Computed values

Cd2MgSe3 [P3m1] (+1.5% uniaxial strain along [1-100]) was studied in PET-OMAD-S (machine-learned potential), where its strain-induced change in total energy equals 0.763 meV per atom and its uniaxial stress (+ tensile, − compressive) equals 0.601 GPa.
In₂GaAlO₆ [R3] (+2.4% biaxial (0001) strain at constant perpendicular cell length) was studied in DFT-PBE, where its ⟨d_NN⟩ equals 2.003 Å, its shortest Ga nearest-neighbour distance equals 1.991 Å and its longest Ga–neighbour distance in the first coordination sphere equals 2.195 Å.